Calculated properties

formula; symmetry; case; functional; remark; result
Ag2CdSnSe3Te; No. 8; -; MACE-MPA-0+D3(BJ) (machine-learned potential); without LO-TO splitting; maximum zone-center phonon frequency (no LO-TO splitting) 203 cm-1
C40H60N2O6; No. 2; at 2 GPa; PET-OMAD-S+D3(BJ) (machine-learned potential); -; wavenumber of the lowest-lying optical phonon at the Brillouin zone centre (negative if imaginary) 55.69 cm-1
HgCd2S2Te; No. 156; -; Stillinger-Weber (force field); without LO-TO splitting; maximum zone-center phonon frequency (no LO-TO splitting) 361 cm-1
Hf6Ga2C; P4/mmm; -; PET-OMat-S (machine-learned potential); -; cell volume per atom 19 A^3/atom
Sc2ZrPd; No. 123; -; LAK; -; "electronic DOS in a window of about ±0.2 eV centered on the Fermi energy 1.044 states/eV per atom; mean Fermi velocity ⟨v_F⟩ 3.076 10⁵ m/s"
Ru2NiPdSi2; No. 123; -; PBEsol; -; cell volume per atom 13 A^3/atom
Pt6ZnSb; No. 123; -2.4% biaxial strain in the (001) plane; PBEsol; -; "electronic DOS in a window of about ±0.2 eV centered on the Fermi energy 0.513 states/eV per atom; energy relative to the unstrained structure 16.98 meV/atom; mean in-plane stress (negative in compression) -7.769 GPa"
Mn3Pt2PdNi6; No. 25; -; SevenNet-l3i5 (machine-learned potential); -; cell volume per atom 13 A^3/atom
HfTi2Zn2Al2; No. 10; -; HSE12s; -; electronic DOS in a window of about ±0.4 eV centered on the Fermi energy 0.531 states/eV per atom
RhPt6Ag3; No. 156; -; vdW-DF-cx; -; "electronic DOS in a window of about ±0.2 eV centered on the Fermi energy 1.164 states/eV per atom; max. atomic spin moment m_s 0.050 Bohr magnetons"
Ac2OH4; No. 166; -; SevenNet-0 (machine-learned potential); -; wavenumber of the lowest-lying optical phonon at the Brillouin zone centre (negative if imaginary) 52.01 cm-1
MoOBr2; No. 12; at 6 GPa; r2SCAN+rVV10; -; electronic DOS in a window of about ±0.2 eV centered on the Fermi energy 0.349 states/eV per atom
Rh3Co2; No. 65; -; AM05; -; "electronic DOS in a window of about ±0.2 eV centered on the Fermi energy 1.350 states/eV per atom; spin polarization near the Fermi level 4.84 %; max. atomic spin moment m_s 1.719 Bohr magnetons"
Cr4Zn2CO; No. 164; -; BLYP; "not the ground state; doubtful"; calculated E_g 0.0 eV
Ta2NbC3; No. 65; -; SCAN; -; electronic DOS in a window of about ±0.4 eV centered on the Fermi energy 0.302 states/eV per atom
CAl4Cl6O; No. 160; -; HSE06+D3; -; calculated minimum direct band gap 3.438 eV
SnGe3O8; C2/m; -1% uniaxial strain along [100]; PET-OMAD-S+D3(BJ) (machine-learned potential); -; cell volume per atom 10 A^3/atom
PtCu3; No. 25; -3% uniaxial strain along [010]; PBEsol; -; "longest Cu bond length in the first coordination shell 2.802 Å; ⟨ε_⊥⟩ 0.945 %"
TiTaO4; No. 119; +1.6% biaxial strain in the (001) plane; PBEsol; -; total magnetic moment per atom 0.1 Bohr magnetons per atom
La2FeO4; No. 139; -; PBEsol; -; cell volume per atom 13 A^3/atom
Ta4Nb5; P-3m1; -; PET-MAD-S 1.6 (machine-learned potential); -; cell volume per atom 18 A^3/atom
ordered ZnS0.5Te0.5; No. 122; -; Stillinger-Weber (force field); -; "Voigt–Reuss–Hill shear modulus 34.50 GPa; polycrystalline Young's modulus (Hill) 91.88 GPa; elastic constant C11 121.1 GPa; elastic constant C12 68.10 GPa; elastic constant C13 77.35 GPa; elastic constant C33 134.7 GPa"
VIr4Ni3; No. 139; -; r²SCAN; -; "lattice parameter along the a axis 3.786 Å; lattice parameter c 14.16 Å; crystal density 16.29 g cm⁻³; mean nearest-neighbour (NN) spacing 2.563 Å"
Y2PN2; No. 139; -; LDA; -; E_f -0.9 eV atom⁻¹